Calculated properties

Task: estimate the LAK + Boltzmann transport with a constant mean free path result for CaRh2P2 in I4/mmm (r2SCAN lattice parameters and atomic positions) (remark: the same calculation in r2SCAN missed its lab check; so anisotropic that a polycrystal's value can lie far from the mean).
Answer: ordinary low-field Hall coefficient R_H for B ∥ a at 295 K (negative for electrons) 0.767 ×10⁻¹⁰ m³/C, ordinary Hall coefficient R_0 in the low-field limit (T = 295 K, H ∥ c, negative for electrons) 3.71 ×10⁻¹⁰ m³/C and ordinary R_H at 295 K (low-field limit, directional average, negative if electron-like) 1.75 ×10⁻¹⁰ m³/C

Task: estimate the HSE06 + Boltzmann transport with a constant mean free path result for rock-salt ZrC in Fm-3m (r2SCAN lattice parameters and atomic positions) (remark: the same calculation in r2SCAN missed its lab check; the mean Hall coefficient's sign depends on the scattering that is assumed).
Answer: ordinary low-field Hall coefficient R_H at 295 K (negative for electrons) -6.96 ×10⁻¹⁰ m³/C

Q: What does r²SCAN + Boltzmann transport with a constant relaxation time give for ScCuSi in P-62m (r2SCAN lattice parameters and atomic positions) (remark: this method missed its lab check on Hall coefficients for a constant mean free path; so anisotropic that a polycrystal's value can lie far from the mean)?
A: The ordinary low-field Hall coefficient R_H for B ∥ a at 295 K (negative for electrons) is -4.92 ×10⁻¹⁰ m³/C, the ordinary Hall coefficient R_0 in the low-field limit (T = 295 K, H ∥ c, negative for electrons) is 27.7 ×10⁻¹⁰ m³/C and the ordinary R_H at 295 K (low-field limit, directional average, negative if electron-like) is 5.95 ×10⁻¹⁰ m³/C.

Q: What does r²SCAN + Boltzmann transport with electron-phonon scattering give for L12 Pd3Sn in Pm-3m (remark: this method missed its lab check on Hall coefficients for a constant mean free path)?
A: The ordinary low-field Hall coefficient R_H at 295 K (negative for electrons) is 59.7 ×10⁻¹⁰ m³/C and the 295 K carrier Hall mobility (phonon scattering only) is 250 cm2/V·s.

Task: estimate the PBEsol + Boltzmann transport with a constant mean free path result for CoPtO2 delafossite (r2SCAN lattice parameters and atomic positions) (remark: the same calculation in r2SCAN missed its lab check; the mean Hall coefficient's sign depends on the scattering that is assumed; may not be converged; so anisotropic that a polycrystal's value can lie far from the mean; numerically unsure, as it hardly conducts in one direction).
Answer: ordinary low-field Hall coefficient R_H for B ∥ a at 295 K (negative for electrons) -6.85 ×10⁻¹⁰ m³/C, ordinary Hall coefficient R_0 in the low-field limit (T = 295 K, H ∥ c, negative for electrons) 0.401 ×10⁻¹⁰ m³/C and ordinary R_H at 295 K (low-field limit, directional average, negative if electron-like) -4.43 ×10⁻¹⁰ m³/C

Task: estimate the LAK + Boltzmann transport with a constant mean free path result for Nb2Se3 in P21/m (r2SCAN cell and atomic positions, with c > a > b) (remark: the same calculation in r2SCAN missed its lab check; a component's sign depends on the scattering that is assumed; so anisotropic that a polycrystal's value can lie far from the mean).
Answer: ordinary R_H at 295 K (low-field limit, directional average, negative if electron-like) 0.916 ×10⁻¹⁰ m³/C

Task: estimate the LAK + Boltzmann transport with a constant relaxation time result for PdBe5 in F-43m (r2SCAN lattice parameters and atomic positions) (remark: the same calculation in r2SCAN missed its lab check on Hall coefficients for a constant mean free path).
Answer: ordinary low-field Hall coefficient R_H at 295 K (negative for electrons) 17.1 ×10⁻¹⁰ m³/C

Task: estimate the r²SCAN + spin-orbit coupling + Boltzmann transport with a constant mean free path result for L12 TiPt3 in Pm-3m (r2SCAN structure) (remark: the same calculation in r2SCAN missed its lab check; the mean Hall coefficient's sign depends on the scattering that is assumed; may not be converged).
Answer: ordinary low-field Hall coefficient R_H at 295 K (negative for electrons) -8.60 ×10⁻¹⁰ m³/C

Q: What does HSE06 + Boltzmann transport with a constant mean free path give for CaIr2Ge2 in I4/mmm (r2SCAN structure) (remark: the same calculation in r2SCAN missed its lab check)?
A: The ordinary low-field Hall coefficient R_H for B ∥ a at 295 K (negative for electrons) is 2.34 ×10⁻¹⁰ m³/C, the ordinary Hall coefficient R_0 in the low-field limit (T = 295 K, H ∥ c, negative for electrons) is -3.27 ×10⁻¹⁰ m³/C and the ordinary R_H at 295 K (low-field limit, directional average, negative if electron-like) is 0.470 ×10⁻¹⁰ m³/C.

Q: What does PBEsol + Boltzmann transport with a constant relaxation time give for SrAlGe in P-6m2 (r2SCAN lattice parameters and atomic positions) (remark: the same calculation in r2SCAN missed its lab check on Hall coefficients for a constant mean free path; the lattice has imaginary phonons at 295 K in one or more functionals; the mean Hall coefficient's sign depends on the scattering that is assumed)?
A: The ordinary low-field Hall coefficient R_H for B ∥ a at 295 K (negative for electrons) is 0.233 ×10⁻¹⁰ m³/C, the ordinary Hall coefficient R_0 in the low-field limit (T = 295 K, H ∥ c, negative for electrons) is -0.382 ×10⁻¹⁰ m³/C and the ordinary R_H at 295 K (low-field limit, directional average, negative if electron-like) is 0.028 ×10⁻¹⁰ m³/C.

Task: estimate the PBEsol + Boltzmann transport with a constant relaxation time result for Lu5Ge3C in P63/mcm (r2SCAN lattice parameters and atomic positions) (remark: the same calculation in r2SCAN missed its lab check on Hall coefficients for a constant mean free path; so anisotropic that a polycrystal's value can lie far from the mean).
Answer: ordinary low-field Hall coefficient R_H for B ∥ a at 295 K (negative for electrons) 8.72 ×10⁻¹⁰ m³/C, ordinary Hall coefficient R_0 in the low-field limit (T = 295 K, H ∥ c, negative for electrons) 7.57 ×10⁻¹⁰ m³/C and ordinary R_H at 295 K (low-field limit, directional average, negative if electron-like) 8.34 ×10⁻¹⁰ m³/C

Task: estimate the PBEsol + Boltzmann transport with a constant relaxation time result for LaRhGe3 in I4mm (r2SCAN lattice parameters and atomic positions) (remark: the same calculation in r2SCAN missed its lab check on Hall coefficients for a constant mean free path).
Answer: ordinary low-field Hall coefficient R_H for B ∥ a at 295 K (negative for electrons) 2.60 ×10⁻¹⁰ m³/C, ordinary Hall coefficient R_0 in the low-field limit (T = 295 K, H ∥ c, negative for electrons) 5.39 ×10⁻¹⁰ m³/C and ordinary R_H at 295 K (low-field limit, directional average, negative if electron-like) 3.53 ×10⁻¹⁰ m³/C

Task: estimate the LAK + Boltzmann transport with a constant relaxation time result for Ti2GaC MAX phase (r2SCAN lattice parameters and atomic positions) (remark: the same calculation in r2SCAN missed its lab check on Hall coefficients for a constant mean free path; the mean Hall coefficient's sign depends on the scattering that is assumed; so anisotropic that a polycrystal's value can lie far from the mean).
Answer: ordinary low-field Hall coefficient R_H for B ∥ a at 295 K (negative for electrons) -4.12 ×10⁻¹⁰ m³/C, ordinary Hall coefficient R_0 in the low-field limit (T = 295 K, H ∥ c, negative for electrons) 0.784 ×10⁻¹⁰ m³/C and ordinary R_H at 295 K (low-field limit, directional average, negative if electron-like) -2.48 ×10⁻¹⁰ m³/C

Q: What does LAK + Boltzmann transport with a constant mean free path give for Chevrel LiMo6S8 (r2SCAN lattice parameters and atomic positions) (remark: the same calculation in r2SCAN missed its lab check)?
A: The ordinary low-field Hall coefficient R_H for B ∥ a at 295 K (negative for electrons) is 1.17 ×10⁻¹⁰ m³/C, the ordinary Hall coefficient R_0 in the low-field limit (T = 295 K, H ∥ c, negative for electrons) is 0.788 ×10⁻¹⁰ m³/C and the ordinary R_H at 295 K (low-field limit, directional average, negative if electron-like) is 1.04 ×10⁻¹⁰ m³/C.

Task: estimate the r²SCAN + spin-orbit coupling + Boltzmann transport with a constant mean free path result for Pt3Ga7 in Im-3m (r2SCAN structure) (remark: the same calculation in r2SCAN missed its lab check; the mean Hall coefficient's sign depends on the scattering that is assumed).
Answer: ordinary low-field Hall coefficient R_H at 295 K (negative for electrons) 2.58 ×10⁻¹⁰ m³/C

Q: What does HSE06 + Boltzmann transport with a constant mean free path give for HfMoP in P-62m (r2SCAN lattice parameters and atomic positions) (remark: the same calculation in r2SCAN missed its lab check; the mean Hall coefficient's sign depends on the scattering that is assumed; so anisotropic that a polycrystal's value can lie far from the mean)?
A: The ordinary low-field Hall coefficient R_H for B ∥ a at 295 K (negative for electrons) is 5.17 ×10⁻¹⁰ m³/C, the ordinary Hall coefficient R_0 in the low-field limit (T = 295 K, H ∥ c, negative for electrons) is -7.15 ×10⁻¹⁰ m³/C and the ordinary R_H at 295 K (low-field limit, directional average, negative if electron-like) is 1.06 ×10⁻¹⁰ m³/C.

Task: estimate the PBEsol + Boltzmann transport with a constant relaxation time result for LiRh2Ge in Fm-3m (r2SCAN lattice parameters and atomic positions) (remark: the same calculation in r2SCAN missed its lab check on Hall coefficients for a constant mean free path).
Answer: ordinary low-field Hall coefficient R_H at 295 K (negative for electrons) 2.40 ×10⁻¹⁰ m³/C

Q: What does r²SCAN + spin-orbit coupling + Boltzmann transport with a constant mean free path give for Zr3Cu4Ge2 in P-62m (r2SCAN lattice parameters and atomic positions) (remark: the same calculation in r2SCAN missed its lab check)?
A: The ordinary low-field Hall coefficient R_H for B ∥ a at 295 K (negative for electrons) is -11.5 ×10⁻¹⁰ m³/C, the ordinary Hall coefficient R_0 in the low-field limit (T = 295 K, H ∥ c, negative for electrons) is -7.64 ×10⁻¹⁰ m³/C and the ordinary R_H at 295 K (low-field limit, directional average, negative if electron-like) is -10.2 ×10⁻¹⁰ m³/C.

Q: What does PBEsol + Boltzmann transport with a constant mean free path give for LaAuAl in Pnma (r2SCAN structure, axes b < c < a) (remark: the same calculation in r2SCAN missed its lab check)?
A: The ordinary low-field Hall coefficient R_H for B ∥ a at 295 K (negative for electrons) is 0.895 ×10⁻¹⁰ m³/C, the initial slope dρ_H/dB of the ordinary Hall resistivity for B ∥ b at 295 K (negative if electron-like) is -2.04 ×10⁻¹⁰ m³/C, the ordinary Hall coefficient R_0 in the low-field limit (T = 295 K, H ∥ c, negative for electrons) is 2.20 ×10⁻¹⁰ m³/C and the ordinary R_H at 295 K (low-field limit, directional average, negative if electron-like) is 0.352 ×10⁻¹⁰ m³/C.

Task: estimate the HSE06 + Boltzmann transport with a constant mean free path result for YPdGa in Pnma (r2SCAN structure, axes b < a < c) (remark: the same calculation in r2SCAN missed its lab check).
Answer: ordinary low-field Hall coefficient R_H for B ∥ a at 295 K (negative for electrons) -0.724 ×10⁻¹⁰ m³/C, initial slope dρ_H/dB of the ordinary Hall resistivity for B ∥ b at 295 K (negative if electron-like) -1.75 ×10⁻¹⁰ m³/C, ordinary Hall coefficient R_0 in the low-field limit (T = 295 K, H ∥ c, negative for electrons) -0.348 ×10⁻¹⁰ m³/C and ordinary R_H at 295 K (low-field limit, directional average, negative if electron-like) -0.941 ×10⁻¹⁰ m³/C

Q: What does LAK + Boltzmann transport with a constant mean free path give for CaSi2 in I41/amd (r2SCAN structure) (remark: the same calculation in r2SCAN missed its lab check)?
A: The ordinary low-field Hall coefficient R_H for B ∥ a at 295 K (negative for electrons) is 1.83 ×10⁻¹⁰ m³/C, the ordinary Hall coefficient R_0 in the low-field limit (T = 295 K, H ∥ c, negative for electrons) is 0.771 ×10⁻¹⁰ m³/C and the ordinary R_H at 295 K (low-field limit, directional average, negative if electron-like) is 1.48 ×10⁻¹⁰ m³/C.

Task: estimate the r²SCAN + Boltzmann transport with a constant relaxation time result for Ba3Pt4Al4 in Cmcm (r2SCAN cell and atomic positions, with c > a > b) (remark: this method missed its lab check on Hall coefficients for a constant mean free path).
Answer: ordinary low-field Hall coefficient R_H for B ∥ a at 295 K (negative for electrons) -7.89 ×10⁻¹⁰ m³/C, initial slope dρ_H/dB of the ordinary Hall resistivity for B ∥ b at 295 K (negative if electron-like) -10.1 ×10⁻¹⁰ m³/C, ordinary Hall coefficient R_0 in the low-field limit (T = 295 K, H ∥ c, negative for electrons) 1.76 ×10⁻¹⁰ m³/C and ordinary R_H at 295 K (low-field limit, directional average, negative if electron-like) -5.41 ×10⁻¹⁰ m³/C

Task: estimate the HSE06 + Boltzmann transport with a constant mean free path result for Rb2Au3 in Immm (r2SCAN-relaxed structure, a < b < c) (remark: the same calculation in r2SCAN missed its lab check; so anisotropic that a polycrystal's value can lie far from the mean).
Answer: ordinary low-field Hall coefficient R_H for B ∥ a at 295 K (negative for electrons) -6.32 ×10⁻¹⁰ m³/C, initial slope dρ_H/dB of the ordinary Hall resistivity for B ∥ b at 295 K (negative if electron-like) -7.16 ×10⁻¹⁰ m³/C, ordinary Hall coefficient R_0 in the low-field limit (T = 295 K, H ∥ c, negative for electrons) 1.20 ×10⁻¹⁰ m³/C and ordinary R_H at 295 K (low-field limit, directional average, negative if electron-like) -4.09 ×10⁻¹⁰ m³/C

Task: estimate the r²SCAN + spin-orbit coupling + Boltzmann transport with a constant relaxation time result for SrZn11 in I41/amd (r2SCAN lattice parameters and atomic positions) (remark: the same calculation in r2SCAN missed its lab check on Hall coefficients for a constant mean free path; the mean Hall coefficient's sign depends on the scattering that is assumed).
Answer: ordinary low-field Hall coefficient R_H for B ∥ a at 295 K (negative for electrons) -1.47 ×10⁻¹⁰ m³/C, ordinary Hall coefficient R_0 in the low-field limit (T = 295 K, H ∥ c, negative for electrons) -0.757 ×10⁻¹⁰ m³/C and ordinary R_H at 295 K (low-field limit, directional average, negative if electron-like) -1.23 ×10⁻¹⁰ m³/C

Task: estimate the LAK + Boltzmann transport with a constant mean free path result for NiAs2 in Pbca (r2SCAN structure, axes a < b < c) (remark: the same calculation in r2SCAN missed its lab check; a component's sign depends on the scattering that is assumed).
Answer: ordinary low-field Hall coefficient R_H for B ∥ a at 295 K (negative for electrons) -11.3 ×10⁻¹⁰ m³/C, initial slope dρ_H/dB of the ordinary Hall resistivity for B ∥ b at 295 K (negative if electron-like) 13.1 ×10⁻¹⁰ m³/C, ordinary Hall coefficient R_0 in the low-field limit (T = 295 K, H ∥ c, negative for electrons) -6.50 ×10⁻¹⁰ m³/C and ordinary R_H at 295 K (low-field limit, directional average, negative if electron-like) -1.54 ×10⁻¹⁰ m³/C

Task: estimate the PBEsol + Boltzmann transport with a constant relaxation time result for Ca4Pd4Si3 in C2/c (relaxed using the r2SCAN functional, b the shortest axis and a the longest) (remark: the same calculation in r2SCAN missed its lab check on Hall coefficients for a constant mean free path).
Answer: ordinary R_H at 295 K (low-field limit, directional average, negative if electron-like) 2.71 ×10⁻¹⁰ m³/C

Q: What does r²SCAN + Boltzmann transport with a constant mean free path give for LiCaPb in P-6m2 (r2SCAN lattice parameters and atomic positions) (remark: this method missed its lab check)?
A: The ordinary low-field Hall coefficient R_H for B ∥ a at 295 K (negative for electrons) is 14.3 ×10⁻¹⁰ m³/C, the ordinary Hall coefficient R_0 in the low-field limit (T = 295 K, H ∥ c, negative for electrons) is 15.8 ×10⁻¹⁰ m³/C and the ordinary R_H at 295 K (low-field limit, directional average, negative if electron-like) is 14.8 ×10⁻¹⁰ m³/C.

Q: What does r²SCAN + Boltzmann transport with a constant mean free path give for D019 MoRh3 in P63/mmc (r2SCAN lattice parameters and atomic positions) (remark: this method missed its lab check)?
A: The ordinary low-field Hall coefficient R_H for B ∥ a at 295 K (negative for electrons) is 0.359 ×10⁻¹⁰ m³/C, the ordinary Hall coefficient R_0 in the low-field limit (T = 295 K, H ∥ c, negative for electrons) is 2.13 ×10⁻¹⁰ m³/C and the ordinary R_H at 295 K (low-field limit, directional average, negative if electron-like) is 0.949 ×10⁻¹⁰ m³/C.

Task: estimate the r²SCAN + spin-orbit coupling + Boltzmann transport with a constant mean free path result for La3Ru8B6 in Fmmm (r2SCAN structure, axes a < b < c) (remark: the same calculation in r2SCAN missed its lab check; a component's sign depends on the scattering that is assumed).
Answer: ordinary low-field Hall coefficient R_H for B ∥ a at 295 K (negative for electrons) -0.815 ×10⁻¹⁰ m³/C, initial slope dρ_H/dB of the ordinary Hall resistivity for B ∥ b at 295 K (negative if electron-like) 2.04 ×10⁻¹⁰ m³/C, ordinary Hall coefficient R_0 in the low-field limit (T = 295 K, H ∥ c, negative for electrons) -0.844 ×10⁻¹⁰ m³/C and ordinary R_H at 295 K (low-field limit, directional average, negative if electron-like) 0.128 ×10⁻¹⁰ m³/C

Q: What does HSE06 + Boltzmann transport with a constant mean free path give for AuCd3 in P63cm (r2SCAN lattice parameters and atomic positions) (remark: the same calculation in r2SCAN missed its lab check)?
A: The ordinary low-field Hall coefficient R_H for B ∥ a at 295 K (negative for electrons) is 2.96 ×10⁻¹⁰ m³/C, the ordinary Hall coefficient R_0 in the low-field limit (T = 295 K, H ∥ c, negative for electrons) is -2.46 ×10⁻¹⁰ m³/C and the ordinary R_H at 295 K (low-field limit, directional average, negative if electron-like) is 1.15 ×10⁻¹⁰ m³/C.

Q: What does r²SCAN + Boltzmann transport with a constant relaxation time give for Fe3C-type Pt3Si (after r2SCAN structural relaxation, unit cell with c < a < b) (remark: this method missed its lab check on Hall coefficients for a constant mean free path; a component's sign depends on the scattering that is assumed)?
A: The ordinary low-field Hall coefficient R_H for B ∥ a at 295 K (negative for electrons) is 9.74 ×10⁻¹⁰ m³/C, the initial slope dρ_H/dB of the ordinary Hall resistivity for B ∥ b at 295 K (negative if electron-like) is 1.69 ×10⁻¹⁰ m³/C, the ordinary Hall coefficient R_0 in the low-field limit (T = 295 K, H ∥ c, negative for electrons) is 12.1 ×10⁻¹⁰ m³/C and the ordinary R_H at 295 K (low-field limit, directional average, negative if electron-like) is 7.84 ×10⁻¹⁰ m³/C.

Task: estimate the r²SCAN + Boltzmann transport with a constant mean free path result for anyuiite (AuPb2) (r2SCAN lattice parameters and atomic positions) (remark: this method missed its lab check; the bands' parts of the mean Hall coefficient nearly cancel, so unequal scattering could change even its sign).
Answer: ordinary low-field Hall coefficient R_H for B ∥ a at 295 K (negative for electrons) -2.07 ×10⁻¹⁰ m³/C, ordinary Hall coefficient R_0 in the low-field limit (T = 295 K, H ∥ c, negative for electrons) 1.36 ×10⁻¹⁰ m³/C and ordinary R_H at 295 K (low-field limit, directional average, negative if electron-like) -0.923 ×10⁻¹⁰ m³/C